Relaxed structures from a DFT study of these cases:
- a Si vacancy with added 2 H near the interface of Si4O5N2 on Si(001)
- a Si vacancy near the interface of Si4O5N2 on Si(001)

They can include metastable forms and reference structures, such as a clean host or a free molecule. Learned potentials proposed many of the starting structures, and made any amorphous part.

A periodic cell (H8N22O54Si153, charge -1, net moment 1 μB), relaxed in r2SCAN:
237
Lattice="11.5491 0 0 0 11.5491 0 -0.5436 -0.5228 28.8671" pbc="T T T"
O 10.907 7.293 0.151
O 0.407 11.345 0.278
O 3.308 11.323 0.308
Si 10.313 11.415 0.493
Si 9.297 3.841 0.576
O 5.154 6.022 0.586
Si 4.574 7.532 0.647
Si 4.949 11.249 0.625
Si 2.199 3.56 0.651
Si 5.201 3.284 0.827
Si 9.466 7.449 1
Si 2.277 7.589 1.013
Si 1.852 11.351 1.111
Si 9.565 1.784 1.803
O 5.561 8.076 1.823
Si 5.475 5.236 2.036
Si 1.793 5.525 2.017
Si 9.557 9.582 1.955
Si 5.491 1.454 2.128
Si 1.841 1.827 2.224
Si 9.374 5.519 2.227
Si 5.54 9.664 2.284
Si 1.826 9.427 2.377
Si 7.589 1.724 3.252
Si 11.358 1.858 3.404
Si 7.388 5.611 3.415
Si 11.403 5.563 3.421
Si 7.622 9.654 3.384
Si 3.651 5.561 3.5
Si 11.345 9.457 3.51
Si 3.703 1.727 3.622
Si 3.697 9.569 3.74
Si 7.495 3.654 4.728
Si 7.503 7.614 4.705
Si 7.59 -0.062 4.812
Si 11.358 7.5 4.812
Si 11.371 11.45 4.783
Si 3.703 3.688 4.912
Si 11.38 3.706 4.851
Si 3.701 7.514 4.874
Si 3.654 11.455 5.053
Si 9.411 7.535 6.135
Si 5.672 -0.112 6.227
Si 9.482 -0.103 6.189
Si 1.747 3.691 6.231
Si 5.65 3.683 6.215
Si 9.414 3.708 6.152
Si 1.739 7.539 6.186
Si 5.646 7.561 6.183
Si 1.677 -0.108 6.255
Si 9.425 5.633 7.536
Si 1.716 9.48 7.535
Si 5.627 9.486 7.549
Si 9.449 9.48 7.502
Si 1.73 1.794 7.612
Si 5.644 1.783 7.598
Si 9.455 1.802 7.557
Si 1.748 5.633 7.575
Si 5.653 5.633 7.553
Si 3.695 1.771 8.914
Si 11.357 1.795 8.947
Si 3.703 5.644 8.916
Si 11.358 5.64 8.923
Si 3.659 9.503 8.87
Si 7.549 9.491 8.909
Si 11.359 9.494 8.897
Si 7.558 1.783 8.957
Si 7.542 5.637 8.95
Si 3.675 -0.151 10.271
Si 7.535 -0.155 10.31
Si -0.184 -0.145 10.295
Si -0.176 3.707 10.292
Si 3.703 3.691 10.264
Si 7.549 3.707 10.306
Si -0.169 7.596 10.269
Si 3.668 7.603 10.257
Si 7.545 7.584 10.289
Si 1.762 -0.141 11.643
Si 1.772 3.655 11.612
Si 5.614 3.707 11.644
Si 1.753 7.575 11.646
Si 9.479 7.614 11.641
Si 5.593 7.669 11.61
Si 5.581 -0.145 11.651
Si 9.458 -0.148 11.681
Si 9.466 3.691 11.666
Si 1.766 5.579 12.928
Si 5.566 5.719 12.873
Si 9.542 5.664 12.928
Si 1.744 1.76 13.043
Si 5.569 1.766 13.016
Si 9.43 1.768 13.05
Si 1.802 9.511 13.029
Si 5.644 9.54 13.099
Si 9.45 9.498 13.082
Si 7.54 5.819 14.082
Si -0.115 5.482 14.343
Si 3.68 5.657 14.29
Si -0.196 1.685 14.415
Si 3.671 1.812 14.42
Si 7.477 1.753 14.396
Si -0.134 9.432 14.375
Si 3.717 9.516 14.457
Si 7.565 9.625 14.533
Si 7.311 3.892 15.302
Si 0.211 7.449 15.58
Si 3.611 3.79 15.731
Si 3.45 7.526 15.718
Si 7.562 7.571 15.656
Si -0.193 -0.246 15.804
Si 3.72 -0.088 15.808
Si -0.284 3.554 15.82
Si 7.62 -0.002 16.059
O 1.807 7.575 16.137
Si 9.064 3.88 16.742
Si 5.589 4.475 16.804
Si 9.673 7.129 16.79
Si 1.731 0.13 17.042
Si 5.641 6.843 16.956
H 1.699 1.626 17.059
Si 1.68 4.097 17.073
Si 5.57 -0.028 17.293
H 1.527 5.551 17.325
N 9.343 5.458 17.378
Si 9.678 -0.054 17.483
O 8.306 2.804 17.809
O 5.34 10.111 18.172
O 6.02 3.961 18.349
H 1.107 8.102 18.348
N 5.641 1.343 18.44
O 10.237 1.101 18.549
O 6.221 6.961 18.509
N 9.864 7.618 18.471
O 9.493 10.211 18.471
Si 6.889 2.612 18.608
O 2.044 3.488 18.555
Si 9.702 5.978 18.941
Si 1.823 -0.062 19.399
O 3.31 8.678 19.416
Si 9.399 8.919 19.444
O 11.098 5.34 19.464
Si 4.38 9.911 19.489
N 3.547 -0.118 19.613
Si 1.693 8.414 19.644
Si 4.538 1.292 19.809
Si 7.112 7.031 19.862
N 1.024 1.444 20.02
N 7.793 8.628 19.985
Si 10.844 1.311 20.057
O 7.39 2.306 20.113
Si 1.926 2.971 20.075
N 8.463 5.89 20.099
N 1.164 10.028 20.146
N 3.482 2.475 20.629
O 1.32 7.069 20.588
O 5.369 9.623 20.743
O 7.526 -0.343 20.766
Si 0.431 5.662 20.787
O 10.346 9.038 20.812
O 10.141 2.516 20.893
H 6.142 6.806 20.934
O 10.532 0.005 20.952
O 1.337 4.273 20.957
Si 6.974 9.703 21.02
Si 7.05 1.149 21.221
Si -0.148 10.223 21.235
N 5.376 1.109 21.359
Si 8.999 5.624 21.711
N 10.741 5.851 22.013
H 2.941 0.442 22.125
Si 3.894 1.555 22.101
O 8.605 4.14 22.228
Si 9.245 2.659 22.26
O 8.012 1.608 22.438
O 8.091 6.682 22.54
O 7.27 9.247 22.564
O 0.477 10.409 22.728
Si 7.213 7.801 23.297
O 5.627 7.402 23.362
O 10.171 2.436 23.559
O 3.952 2.026 23.662
H 1.257 4.727 23.73
Si 10.955 6.158 23.701
O 10.804 7.746 24.053
Si 0.992 10.906 24.206
H 7.062 4.389 24.318
N 0.855 5.459 24.301
O 3.219 8.088 24.334
O 2.507 -0.071 24.397
O 9.642 5.537 24.446
O 0.063 0.58 24.693
Si 4.699 7.504 24.685
Si 3.58 1.031 24.936
N 7.83 7.75 24.898
Si 10.47 1.682 24.955
N 0.872 9.484 25.142
N 7.103 4.954 25.155
Si 8.379 6.086 25.306
Si 10.898 8.752 25.331
O 4.913 0.259 25.43
O 4.591 6.021 25.373
O 9.785 9.919 25.411
Si 2.194 8.503 25.546
O 9.189 0.925 25.594
N 5.375 8.615 25.811
O 10.958 2.813 25.986
Si 1.346 5.548 25.959
Si 7.056 8.828 26.02
N 7.27 10.55 26.015
O 3.029 1.949 26.146
Si 5.73 5.141 26.162
O 1.807 7.076 26.212
Si 8.897 11.014 26.235
O 2.476 4.467 26.383
Si 5.935 -0.087 26.66
O 10.867 7.913 26.706
O 2.963 9.381 26.651
N 5.099 3.668 26.787
N 8.865 6.153 26.93
Si 3.403 3.29 27.017
N 0.005 5.263 27.005
Si 4.457 9.097 27.171
O 6.491 1.295 27.299
Si -0.397 3.628 27.36
O 6.293 6.032 27.407
Si 10.452 6.511 27.417
O 7.456 8.377 27.534
O 9.234 11.005 27.823
Si 6.083 2.751 27.928
Si 7.625 6.793 27.942
N 5.106 10.53 27.881
O 0.737 2.837 28.182
O 4.375 7.876 28.205
O 9.906 3.621 28.352
O 7.448 3.442 28.453
H 1.208 7.32 28.528
N 3.196 2.993 28.729

A periodic cell (H8N22O54Si153, charge -1, net moment 1 μB), relaxed in r2SCAN:
237
Lattice="11.5491 0 0 0 11.5491 0 -0.5436 -0.5228 28.8671" pbc="T T T"
O 10.917 7.303 0.143
O 0.403 11.325 0.272
O 3.309 11.304 0.309
Si 10.309 11.414 0.486
Si 2.204 3.553 0.623
Si 9.305 3.845 0.578
O 5.169 6.016 0.58
Si 4.58 7.522 0.642
Si 4.951 11.245 0.627
Si 5.211 3.286 0.812
Si 9.473 7.439 0.993
Si 2.28 7.571 1.006
Si 1.848 11.332 1.105
Si 9.563 1.777 1.799
O 5.564 8.066 1.819
Si 9.548 9.571 1.948
Si 5.478 5.227 2.032
Si 1.787 5.505 2.004
Si 5.488 1.453 2.117
Si 1.835 1.816 2.201
Si 9.366 5.513 2.23
Si 5.537 9.651 2.285
Si 1.818 9.405 2.37
Si 7.584 1.703 3.249
Si 11.357 1.834 3.396
Si 11.398 5.537 3.415
Si 7.383 5.591 3.423
Si 7.618 9.631 3.388
Si 3.644 5.535 3.49
Si 11.335 9.429 3.504
Si 3.692 1.705 3.608
Si 3.688 9.539 3.733
Si 7.488 3.625 4.731
Si 7.494 7.588 4.714
Si 7.582 -0.086 4.813
Si 11.372 3.677 4.847
Si 11.348 7.469 4.809
Si 11.362 11.421 4.776
Si 3.691 3.66 4.903
Si 3.69 7.482 4.869
Si 3.641 11.426 5.038
Si 9.402 7.491 6.142
Si 5.633 3.642 6.21
Si 1.738 3.652 6.227
Si 9.409 3.667 6.156
Si 1.728 7.497 6.184
Si 5.63 7.519 6.186
Si 1.667 11.4 6.246
Si 5.654 11.396 6.218
Si 9.475 11.409 6.19
Si 9.412 5.585 7.545
Si 1.705 9.436 7.529
Si 5.607 9.446 7.546
Si 9.44 9.438 7.504
Si 1.716 1.748 7.603
Si 5.616 1.737 7.591
Si 9.45 1.761 7.565
Si 1.734 5.589 7.575
Si 5.634 5.585 7.553
Si 3.667 1.715 8.919
Si 7.531 1.722 8.94
Si 3.684 5.59 8.922
Si 11.348 5.584 8.931
Si 7.532 9.433 8.902
Si 11.353 9.441 8.899
Si 3.64 9.451 8.872
Si 11.359 1.738 8.955
Si 7.52 5.569 8.957
Si -0.179 3.648 10.303
Si 3.671 3.632 10.272
Si 7.509 3.623 10.308
Si -0.182 7.543 10.274
Si 7.518 7.522 10.281
Si 3.646 7.55 10.261
Si -0.179 11.343 10.306
Si 3.645 11.339 10.279
Si 7.521 11.338 10.296
Si 9.441 3.582 11.64
Si 9.452 7.544 11.625
Si 5.568 7.595 11.614
Si 5.566 11.332 11.628
Si 1.76 3.608 11.652
Si 5.57 3.613 11.66
Si 1.735 7.518 11.662
Si 1.752 11.325 11.688
Si 9.445 11.331 11.662
Si 5.508 5.633 12.869
Si 9.492 5.559 12.862
Si 5.536 1.653 13.031
Si 1.739 5.544 12.973
Si 1.74 1.696 13.07
Si 9.438 1.671 13.06
Si 1.79 9.416 13.092
Si 9.425 9.438 13.06
Si 5.614 9.485 13.082
Si 7.509 5.74 14.033
Si -0.204 5.402 14.295
Si 3.656 5.607 14.344
Si 7.466 1.681 14.375
Si -0.187 9.368 14.392
Si -0.186 1.611 14.456
Si 3.648 1.663 14.476
Si 3.733 9.426 14.512
Si 7.535 9.613 14.507
Si 7.318 3.82 15.267
Si -0.188 7.338 15.558
Si 7.519 7.534 15.559
Si 3.671 3.689 15.719
Si 11.236 3.531 15.809
Si 3.854 7.45 15.827
Si 3.606 -0.24 15.947
Si -0.197 11.214 15.86
Si 7.584 -0.026 16.061
H 0.908 7.177 16.532
Si 9.042 3.854 16.736
Si 5.639 4.427 16.803
Si 9.433 7.105 16.766
H 2.732 7.368 16.786
Si 5.824 6.775 16.933
Si 1.746 3.251 16.985
H 1.792 1.748 17.084
Si 5.541 -0.03 17.327
Si 1.613 10.746 17.276
N 9.2 5.44 17.382
Si 9.649 -0.035 17.479
O 8.308 2.758 17.785
O 1.434 9.137 17.883
O 5.386 10.157 18.286
N 5.641 1.383 18.43
O 6.062 3.977 18.363
N 9.733 7.644 18.427
O 10.243 1.133 18.522
O 1.992 3.777 18.527
O 6.274 7 18.502
O 9.424 10.261 18.489
Si 6.908 2.612 18.607
Si 9.616 5.999 18.914
Si 1.817 0.082 19.446
O 11.02 5.36 19.398
Si 9.353 8.96 19.441
Si 1.723 8.725 19.468
N 3.55 -0.004 19.631
O 3.362 8.767 19.558
Si 4.402 10.016 19.59
Si 4.542 1.401 19.8
N 1.027 1.623 19.948
Si 7.095 7.088 19.896
Si 10.845 1.407 20.021
Si 1.938 3.162 20.032
N 7.765 8.688 20.046
O 7.416 2.34 20.11
N 8.431 5.937 20.12
O 1.178 7.274 20.121
N 1.198 10.186 20.267
N 3.484 2.615 20.593
Si 0.414 5.839 20.624
O 7.538 -0.266 20.843
O 10.344 9.128 20.772
O 10.132 2.602 20.862
O 1.383 4.503 20.888
H 6.093 6.862 20.938
O 5.372 9.757 20.864
O 10.561 0.119 20.951
Si 6.984 9.781 21.094
Si 7.048 1.232 21.252
Si -0.17 10.312 21.264
N 5.366 1.235 21.356
Si 9.039 5.715 21.706
N 10.792 6.009 21.942
H 2.88 0.608 22.09
Si 3.878 1.682 22.085
Si 9.275 2.728 22.257
O 8.694 4.232 22.256
O 8.001 1.729 22.46
O 8.117 6.76 22.534
O 7.302 9.321 22.629
O 0.369 10.479 22.792
Si 7.238 7.855 23.317
O 5.654 7.449 23.361
O 10.218 2.432 23.531
H 1.388 4.912 23.645
O 3.963 2.086 23.663
Si 10.998 6.239 23.656
O 10.83 7.818 24.033
Si 0.985 10.955 24.236
H 7.096 4.418 24.287
N 0.876 5.513 24.277
O 3.237 8.109 24.334
O 2.513 -0.03 24.356
O 9.687 5.606 24.404
Si 4.719 7.526 24.681
O 0.095 0.633 24.786
Si 3.588 1.062 24.917
N 7.854 7.774 24.912
Si 10.465 1.714 24.958
N 7.139 4.973 25.13
N 0.896 9.523 25.16
O 4.621 6.031 25.344
Si 8.415 6.111 25.285
Si 10.917 8.794 25.332
O 4.912 0.273 25.418
O 9.801 9.955 25.414
Si 2.212 8.529 25.548
O 9.172 0.948 25.565
N 5.392 8.621 25.821
Si 1.363 5.576 25.941
O 10.886 2.87 25.987
Si 7.072 8.841 26.034
N 7.274 10.562 26.018
O 3.037 1.969 26.134
Si 5.759 5.15 26.136
O 1.829 7.101 26.214
Si 8.898 11.043 26.228
O 2.496 4.493 26.358
Si 5.932 -0.078 26.652
O 10.879 7.937 26.696
O 2.985 9.403 26.651
N 5.118 3.683 26.769
N 8.89 6.16 26.914
Si 3.417 3.312 27
N 0.024 5.288 26.987
Si 4.471 9.101 27.177
O 6.49 1.303 27.286
Si -0.394 3.661 27.359
O 6.313 6.038 27.388
Si 10.471 6.534 27.408
O 7.475 8.383 27.545
O 9.237 11.041 27.816
Si 6.098 2.764 27.913
Si 7.646 6.791 27.929
N 5.116 10.536 27.884
O 0.755 2.846 28.138
O 4.378 7.874 28.204
O 7.479 3.436 28.422
O 9.949 3.669 28.403
H 1.219 7.302 28.519
N 3.208 3.003 28.71

A periodic cell (H8N22O54Si153, charge -2), relaxed in r2SCAN:
237
Lattice="11.5491 0 0 0 11.5491 0 -0.5436 -0.5228 28.8671" pbc="T T T"
O 10.929 7.28 0.105
O 3.329 11.329 0.308
O 0.443 11.353 0.275
Si 9.32 3.824 0.54
Si 10.348 11.41 0.512
O 5.178 6.036 0.595
Si 4.97 11.261 0.633
Si 2.214 3.584 0.682
Si 4.601 7.547 0.654
Si 5.197 3.294 0.835
Si 9.503 7.45 0.984
Si 2.309 7.607 1.034
Si 1.88 11.367 1.124
Si 9.597 1.786 1.804
O 5.605 8.099 1.81
Si 5.507 5.243 2.041
Si 1.832 5.546 2.045
Si 9.601 9.578 1.967
Si 5.515 1.466 2.135
Si 1.876 1.842 2.243
Si 9.426 5.51 2.198
Si 5.583 9.681 2.289
Si 1.867 9.448 2.401
Si 7.621 1.739 3.254
Si 11.389 1.869 3.412
Si 7.439 5.611 3.406
Si 11.435 5.579 3.428
Si 7.666 9.663 3.397
Si 3.697 5.58 3.521
Si 11.384 9.47 3.531
Si 3.739 1.743 3.645
Si 3.747 9.591 3.758
Si 7.533 3.666 4.747
Si 7.551 7.617 4.715
Si 11.413 -0.082 4.803
Si 7.636 -0.046 4.828
Si 11.398 7.513 4.83
Si 3.746 3.707 4.938
Si 11.418 3.721 4.861
Si 3.747 7.535 4.897
Si 3.708 -0.075 5.084
Si 9.528 -0.081 6.214
Si 5.694 3.706 6.249
Si 9.46 3.728 6.172
Si 1.78 7.557 6.205
Si 5.696 7.581 6.206
Si 9.457 7.555 6.156
Si 1.722 -0.092 6.278
Si 5.728 -0.086 6.267
Si 1.785 3.711 6.251
Si 9.502 9.502 7.523
Si 1.776 1.814 7.634
Si 9.516 1.829 7.584
Si 1.791 5.655 7.596
Si 5.697 5.657 7.582
Si 9.48 5.656 7.554
Si 1.762 9.493 7.556
Si 5.681 9.505 7.582
Si 5.698 1.814 7.652
Si 3.743 5.671 8.944
Si -0.14 9.512 8.93
Si 3.702 9.518 8.897
Si 7.613 9.518 8.94
Si -0.134 1.82 8.989
Si 3.726 1.797 8.958
Si 7.633 1.824 9
Si -0.143 5.67 8.953
Si 7.601 5.675 8.97
Si -0.127 -0.128 10.335
Si 3.699 -0.14 10.306
Si 7.611 -0.127 10.34
Si -0.116 3.745 10.335
Si 3.729 3.728 10.309
Si 7.636 3.765 10.346
Si -0.117 7.622 10.315
Si 3.71 7.624 10.295
Si 7.624 7.614 10.326
Si 5.633 -0.118 11.633
Si 5.675 3.729 11.636
Si 5.657 7.692 11.614
Si 1.799 -0.137 11.716
Si 9.53 -0.136 11.734
Si 1.806 3.729 11.693
Si 9.557 3.769 11.745
Si 1.801 7.607 11.696
Si 9.55 7.642 11.713
Si 5.649 5.731 12.856
Si 5.609 1.786 12.995
Si 1.808 5.665 13.047
Si 1.766 1.8 13.072
Si 9.473 1.805 13.065
Si 9.695 5.736 13.073
Si 1.839 9.5 13.122
Si 5.707 9.581 13.075
Si 9.551 9.512 13.174
Si 7.614 5.805 14.089
Si 3.795 5.713 14.294
Si 7.505 1.736 14.384
Si -0.182 1.776 14.447
Si 3.718 1.856 14.401
Si 3.811 9.536 14.465
Si 7.601 9.654 14.54
Si 0.029 5.697 14.629
Si -0.049 9.445 14.571
Si 7.327 3.86 15.281
Si 7.577 7.587 15.619
Si 3.657 3.832 15.71
Si -0.219 -0.144 15.833
Si 3.747 -0.048 15.769
Si 3.925 7.559 15.753
Si -0.267 3.631 15.882
Si 7.616 -0.001 16.072
Si 0.084 7.701 16.186
H 2.706 7.467 16.581
Si 9.036 3.855 16.757
Si 5.635 4.459 16.802
Si 5.829 6.8 16.934
Si 9.484 7.144 16.85
Si 1.749 0.238 16.961
H 1.77 1.73 16.987
Si 1.729 4.131 17.058
Si 5.549 -0.019 17.281
H 1.604 5.594 17.32
N 9.168 5.454 17.376
Si 9.634 -0.074 17.512
O 0.896 8.135 17.662
O 8.276 2.781 17.832
O 5.28 10.108 18.128
O 6.004 3.944 18.36
N 5.603 1.323 18.46
O 2.116 3.504 18.526
O 6.174 6.97 18.537
N 9.681 7.567 18.548
O 9.411 10.173 18.482
O 10.15 1.065 18.609
Si 6.857 2.589 18.628
Si 9.533 5.917 18.947
O 3.13 8.694 19.125
Si 1.485 8.415 19.176
Si 1.754 -0.04 19.272
O 10.914 5.205 19.411
Si 4.251 9.87 19.384
Si 9.292 8.905 19.49
N 3.464 -0.141 19.596
Si 4.478 1.257 19.811
N 0.99 10.001 19.844
Si 7.028 7.009 19.909
N 0.975 1.464 19.961
Si 1.899 2.983 20.031
N 7.698 8.609 20.046
Si 10.804 1.298 20.086
O 7.338 2.286 20.14
N 8.33 5.823 20.131
O 1.119 7.083 20.156
N 3.433 2.466 20.626
Si 0.331 5.668 20.627
O 5.217 9.544 20.663
O 7.405 -0.376 20.773
O 10.278 9.029 20.828
O 10.094 2.493 20.93
O 1.29 4.322 20.857
O 10.552 -0.006 21.007
H 6.034 6.788 20.961
Si 6.815 9.68 21.018
Si -0.142 10.176 21.138
Si 6.978 1.127 21.238
N 5.302 1.077 21.371
Si 8.948 5.614 21.716
N 10.71 5.876 21.941
H 2.848 0.464 22.124
Si 3.825 1.554 22.1
Si 9.187 2.643 22.285
O 8.57 4.135 22.263
O 7.953 1.585 22.451
O 8.064 6.706 22.53
O 7.097 9.249 22.574
O 0.639 10.316 22.578
Si 7.155 7.795 23.294
O 5.593 7.328 23.378
O 10.103 2.444 23.591
H 1.294 4.808 23.64
Si 10.941 6.175 23.637
O 3.91 2.024 23.66
O 10.775 7.763 23.985
Si 1.022 10.852 24.094
H 7.035 4.402 24.304
N 0.837 5.472 24.251
O 3.211 8.07 24.329
O 2.512 -0.096 24.391
O 9.631 5.559 24.401
O 0.028 0.509 24.495
Si 4.682 7.486 24.704
Si 3.573 1.018 24.936
Si 10.504 1.634 24.925
N 7.808 7.759 24.881
N 7.089 4.965 25.142
N 0.869 9.462 25.078
Si 8.369 6.097 25.279
Si 10.892 8.74 25.285
O 4.922 0.262 25.414
O 4.571 6.017 25.415
O 9.779 9.899 25.409
Si 2.179 8.484 25.534
O 9.246 0.902 25.634
N 5.361 8.624 25.802
Si 1.334 5.525 25.916
O -0.442 2.715 25.954
Si 7.044 8.834 26.014
N 7.277 10.555 26.018
O 3.031 1.924 26.158
Si 5.73 5.137 26.174
O 1.803 7.049 26.194
O 2.46 4.436 26.336
Si 8.911 10.993 26.257
O 10.886 7.875 26.642
O 2.94 9.365 26.644
Si 5.937 -0.081 26.655
N 5.096 3.663 26.784
N -0.012 5.223 26.948
N 8.862 6.156 26.899
Si 3.399 3.284 27.012
Si 4.441 9.106 27.166
O 6.497 1.3 27.293
Si -0.38 3.58 27.32
O 6.304 6.026 27.413
Si 10.457 6.486 27.375
O 7.453 8.375 27.522
O 9.251 10.962 27.841
Si 6.074 2.749 27.938
Si 7.639 6.794 27.935
N 5.098 10.538 27.868
O 0.724 2.858 28.233
O 9.85 3.533 28.211
O 4.379 7.881 28.198
O 7.424 3.451 28.482
H 1.23 7.33 28.549
N 3.195 3.013 28.725

A periodic cell (H8N22O54Si153, charge +1, net moment 1 μB), relaxed in r2SCAN:
237
Lattice="11.5491 0 0 0 11.5491 0 -0.5436 -0.5228 28.8671" pbc="T T T"
O 10.905 7.294 0.16
O 3.303 11.326 0.323
O 0.394 11.35 0.299
Si 10.299 11.417 0.492
Si 2.193 3.557 0.646
Si 9.292 3.846 0.576
O 5.151 6.024 0.593
Si 4.945 11.25 0.622
Si 4.572 7.534 0.652
Si 5.198 3.284 0.823
Si 9.46 7.447 0.997
Si 2.27 7.592 1.008
Si 1.844 11.352 1.116
Si 9.557 1.788 1.807
O 5.544 8.07 1.847
Si 5.468 5.236 2.037
Si 1.786 5.528 2.012
Si 9.546 9.58 1.953
Si 5.484 1.457 2.132
Si 1.834 1.829 2.228
Si 9.366 5.521 2.231
Si 5.529 9.663 2.286
Si 1.817 9.425 2.376
Si 7.58 1.722 3.258
Si 11.349 1.861 3.405
Si 7.381 5.61 3.419
Si 11.397 5.563 3.418
Si 7.613 9.656 3.385
Si 3.64 5.562 3.498
Si 11.334 9.458 3.506
Si 3.694 1.727 3.625
Si 3.685 9.571 3.74
Si 7.492 3.652 4.729
Si 7.492 7.616 4.701
Si 7.579 -0.062 4.815
Si 11.374 3.708 4.849
Si 11.351 7.501 4.803
Si 11.359 11.451 4.777
Si 3.693 3.689 4.908
Si 3.692 7.514 4.867
Si 3.639 11.454 5.052
Si 9.403 7.536 6.127
Si 1.661 -0.108 6.249
Si 9.474 -0.101 6.188
Si 1.739 3.689 6.228
Si 5.639 3.678 6.208
Si 9.411 3.707 6.153
Si 1.73 7.538 6.178
Si 5.634 7.56 6.178
Si 5.658 11.434 6.223
Si 5.643 5.631 7.546
Si 9.415 5.635 7.531
Si 1.704 9.478 7.527
Si 5.612 9.484 7.545
Si 9.442 9.48 7.5
Si 1.718 1.79 7.606
Si 5.624 1.78 7.594
Si 9.455 1.803 7.561
Si 1.74 5.634 7.57
Si 3.673 1.765 8.913
Si 7.543 1.779 8.939
Si 3.693 5.638 8.908
Si 7.531 5.635 8.941
Si 11.349 5.639 8.917
Si 3.643 9.502 8.862
Si 7.537 9.489 8.899
Si 11.352 9.492 8.894
Si 11.359 1.791 8.953
Si 3.658 7.602 10.243
Si -0.181 -0.153 10.299
Si 3.653 -0.159 10.269
Si 7.521 -0.154 10.292
Si -0.175 3.71 10.29
Si 3.682 3.687 10.257
Si 7.53 3.704 10.286
Si -0.177 7.594 10.263
Si 7.529 7.582 10.275
Si 5.568 -0.142 11.632
Si 1.767 3.665 11.632
Si 5.596 3.69 11.625
Si 9.453 3.663 11.636
Si 1.743 7.569 11.644
Si 9.465 7.612 11.628
Si 5.577 7.665 11.606
Si 1.757 -0.155 11.671
Si 9.444 -0.14 11.66
Si 5.536 5.7 12.844
Si 9.499 5.644 12.88
Si 5.559 1.758 13.005
Si 9.424 1.761 13.045
Si 1.77 5.601 12.953
Si 1.733 1.762 13.054
Si 1.809 9.475 13.055
Si 5.628 9.546 13.076
Si 9.419 9.505 13.054
Si 7.51 5.776 14.051
Si -0.153 5.403 14.308
Si 3.684 5.677 14.328
Si -0.21 1.679 14.42
Si 7.468 1.729 14.38
Si 3.668 1.811 14.416
Si -0.152 9.471 14.373
Si 3.723 9.526 14.494
Si 7.544 9.651 14.519
Si 7.303 3.861 15.29
Si 11.221 7.41 15.399
Si 7.481 7.566 15.572
Si 3.609 3.783 15.736
Si -0.202 -0.236 15.829
Si 3.713 -0.073 15.827
Si 11.242 3.536 15.849
Si 3.882 7.542 15.754
Si 7.609 0.002 16.068
Si 9.031 3.849 16.756
Si 5.599 4.425 16.816
Si 9.419 7.081 16.806
H 1.688 1.637 17.039
Si 5.763 6.769 16.98
Si 1.725 0.139 17.059
Si 1.677 4.133 17.059
H 1.541 5.615 17.195
Si 5.562 -0.03 17.31
N 9.253 5.429 17.411
Si 9.661 -0.049 17.497
O 8.284 2.753 17.792
O 1.106 8.151 18.138
H 0.151 7.94 18.157
O 5.34 10.101 18.167
N 5.636 1.335 18.445
O 6.028 3.944 18.359
N 9.822 7.62 18.434
O 10.232 1.102 18.548
O 2.015 3.553 18.549
O 6.283 6.958 18.516
O 9.459 10.205 18.459
Si 6.884 2.586 18.628
Si 9.691 5.969 18.957
Si 1.823 -0.052 19.414
O 11.111 5.377 19.443
O 3.318 8.675 19.399
Si 9.371 8.928 19.451
Si 4.379 9.911 19.491
N 3.547 -0.116 19.604
Si 1.71 8.435 19.624
Si 4.531 1.296 19.82
Si 7.123 7.027 19.909
N 1.021 1.464 20.005
N 7.784 8.631 20.011
Si 10.842 1.314 20.063
O 7.393 2.299 20.125
Si 1.921 2.996 20.067
N 8.476 5.899 20.125
N 1.178 10.035 20.152
N 3.478 2.489 20.612
O 1.311 7.099 20.558
O 5.362 9.626 20.746
O 7.516 -0.338 20.78
Si 0.437 5.688 20.786
O 10.364 9.027 20.776
O 10.537 -0.006 20.936
O 10.131 2.513 20.894
O 1.334 4.295 20.95
H 6.118 6.793 20.942
Si 6.962 9.712 21.047
Si 7.042 1.153 21.245
Si -0.139 10.218 21.237
N 5.364 1.121 21.365
Si 9.011 5.633 21.743
N 10.751 5.867 22.014
H 2.916 0.473 22.114
Si 3.881 1.576 22.106
O 8.611 4.145 22.235
Si 9.245 2.661 22.273
O 8.006 1.616 22.454
O 8.086 6.699 22.536
O 7.26 9.255 22.583
O 0.467 10.406 22.731
Si 7.207 7.806 23.316
O 5.624 7.404 23.368
O 10.179 2.436 23.56
O 3.944 2.035 23.666
Si 10.963 6.166 23.711
H 1.232 4.702 23.752
O 10.809 7.751 24.062
Si 0.99 10.907 24.212
H 7.062 4.383 24.326
N 0.858 5.46 24.308
O 3.217 8.093 24.34
O 2.507 -0.07 24.389
O 9.636 5.543 24.433
O 0.064 0.583 24.698
Si 4.694 7.505 24.692
Si 3.575 1.033 24.938
N 7.83 7.749 24.91
Si 10.47 1.683 24.961
N 7.101 4.954 25.159
N 0.872 9.489 25.151
Si 8.379 6.084 25.31
Si 10.898 8.757 25.341
O 4.91 0.263 25.431
O 4.586 6.021 25.378
O 9.782 9.921 25.417
O 9.185 0.928 25.594
Si 2.192 8.505 25.553
N 5.373 8.614 25.819
O 10.949 2.818 25.99
Si 1.346 5.55 25.966
Si 7.054 8.829 26.03
N 7.267 10.55 26.021
O 3.024 1.947 26.151
Si 5.726 5.141 26.163
O 1.804 7.078 26.218
Si 8.893 11.017 26.235
O 2.473 4.468 26.392
Si 5.932 -0.084 26.66
O 10.865 7.917 26.716
O 2.959 9.379 26.664
N 5.095 3.668 26.791
N 8.866 6.149 26.935
Si 3.4 3.289 27.017
N 0.005 5.264 27.014
Si 4.455 9.098 27.174
O 6.49 1.295 27.306
Si -0.402 3.631 27.363
O 6.288 6.03 27.413
Si 10.452 6.513 27.423
O 7.455 8.377 27.545
O 9.226 11.013 27.827
Si 6.082 2.753 27.924
Si 7.621 6.79 27.94
N 5.103 10.534 27.886
O 0.727 2.829 28.187
O 4.382 7.886 28.224
O 9.908 3.627 28.368
O 7.441 3.445 28.463
H 1.201 7.322 28.525
N 3.191 2.992 28.734
